{"compound": "Cu3P2O8", "space_group": "P-1", "method": "MACE-MPA-0 (machine-learned potential)", "remark": "not the ground state; doubtful: it relaxed to a cell whose proportions differ from the given one's by over 8%", "bulk modulus [GPa]": 41}
{"compound": "B2 MgLa", "space_group": "Pm-3m", "method": "HSE06", "density of states within about 0.2 eV of the Fermi level [states/eV per atom]": 0.874, "mean Fermi velocity [10⁵ m/s]": 3.842, "shear modulus (Hill average) [GPa]": 22.86, "Young's modulus (Hill average) [GPa]": 55.96, "elastic constant C11 [GPa]": 47.91, "elastic constant C12 [GPa]": 26.75}
{"compound": "monoclinic ordered InAs0.5P0.5", "space_group": "Cm, no. 8", "method": "PET-OMat-S (machine-learned potential)", "energy relative to the Cm order [meV/atom]": 1.306}
{"compound": "monoclinic Ni3AgSn2Sb", "space_group": "Cm, no. 8", "system": "under 16 GPa pressure", "method": "WC", "density of states within about 0.2 eV of the Fermi level [states/eV per atom]": 0.406}
{"compound": "hexagonal Ni2Te", "space_group": "P63/mmc, no. 194", "method": "r²SCAN", "formation energy [eV per atom]": 0.09}
{"compound": "rhombohedral BaGa2P2O7", "space_group": "R32, no. 155", "method": "N12", "remark": "doubtful: the cell's symmetry or starting geometry may have kept it from a lower structure", "hole mass (harmonic mean over directions) [m_e]": 1.293}
{"compound": "rhombohedral MgPb3S3Se", "space_group": "R3m, no. 160", "system": "(0001) biaxial strain, ε∥ = +4.5%, ε⊥ = 0", "method": "TASK", "calculated band gap [eV]": 1.85}
{"compound": "tetragonal URuGa5", "space_group": "P4/mmm, no. 123", "method": "HSE06", "remark": "not the ground state", "calculated band gap [eV]": 0.00}
{"compound": "monoclinic In2C3N6", "space_group": "C2/m, no. 12", "method": "r²SCAN", "bulk modulus [GPa]": 102}
{"compound": "hexagonal Zr3O", "space_group": "P6322, no. 182", "method": "rSCAN", "density of states within about 0.2 eV of the Fermi level [states/eV per atom]": 0.640}
{"compound": "tetragonal CaSnS2", "space_group": "P4/nmm, no. 129", "system": "relaxed from the Pmn2_1 phase", "method": "PET-OMat-S (machine-learned potential)", "energy relative to the P21/m structure [meV/atom]": 0.08}
{"compound": "Ni2Co2PtAl5", "space_group": "C2/m", "method": "PBEsol", "mean distance from the Ni site to its 14 nearest neighbours [Å]": 2.668}
{"compound": "tetragonal TiCoNi2", "space_group": "P4/mmm, no. 123", "method": "PBEsol", "volume [Å³ per atom]": 11.1}
{"compound": "cubic CaCe2O4", "space_group": "Fd-3m, no. 227", "method": "MACE-MPA-0+D3(BJ) (machine-learned potential)", "lowest optical phonon at the zone centre (negative if imaginary) [cm⁻¹]": 46.18}
{"compound": "cubic potassium tantalum oxide", "system": "relaxed from P4mm", "method": "r²SCAN", "bulk modulus [GPa]": 210, "measured": "bulk modulus = 235 GPa (cubic perovskite, adiabatic)"}
{"compound": "trigonal Ni3In2", "space_group": "P-3m1, no. 164", "method": "MACE-MPA-0 (machine-learned potential)", "elastic constant C44 [GPa]": 47.05, "Poisson's ratio (Hill average)": 0.393, "longitudinal speed of sound in a polycrystal [km/s]": 3.991, "transverse speed of sound in a polycrystal [km/s]": 1.673, "elastic Debye temperature [K]": 223.6}
{"compound": "monoclinic Pb5HgS6", "space_group": "C2/m, no. 12", "method": "PBEsol", "calculated band gap [eV]": 0.32}
{"compound": "Sc2TiBiO6", "space_group": "R3", "method": "MACE-MPA-0 (machine-learned potential)", "bulk modulus [GPa]": 137}
{"compound": "monoclinic NbRu4Mo", "space_group": "C2/m, no. 12", "method": "MACE-MPA-0 (machine-learned potential)", "volume [Å³ per atom]": 15.1}
{"compound": "Hf3Rh2PdAl3", "space_group": "P-62m", "system": "-2% biaxial strain in the (0001) plane", "method": "r²SCAN", "lattice constant a [Å]": 6.987, "lattice constant c [Å]": 3.556, "density [g/cm³]": 10.26, "mean distance to the nearest neighbour [Å]": 2.628, "shortest distance from Pd to its first shell of neighbours [Å]": 2.525, "longest distance from Pd to its first shell of neighbours [Å]": 2.525}
{"compound": "YSc2GaN4", "space_group": "Pmmm", "method": "r²SCAN", "remark": "without LO-TO splitting", "highest zone-center phonon [cm⁻¹]": 624}
{"compound": "monoclinic ordered CaS0.8Se0.2", "space_group": "C2/m, no. 12", "method": "HLE16", "calculated smallest direct gap [eV]": 3.558}
{"compound": "monoclinic SrBa2YTe4", "space_group": "P2/m, no. 10", "system": "constrained to the SrCa2YTe4 lattice", "method": "HSE06", "density of states within about 0.2 eV of the Fermi level [states/eV per atom]": 0.237, "shear modulus (Hill average) [GPa]": 29.25, "Young's modulus (Hill average) [GPa]": 77.02, "Poisson's ratio (Hill average)": 0.317, "longitudinal speed of sound in a polycrystal [km/s]": 4.200, "transverse speed of sound in a polycrystal [km/s]": 2.176}
{"compound": "tetragonal Mg4VO5", "space_group": "I4/m, no. 87", "system": "collinear up-up-down state", "method": "r²SCAN", "largest spin moment on one atom [μB]": 2.502, "energy relative to the parallel start [meV per V atom]": -36.01}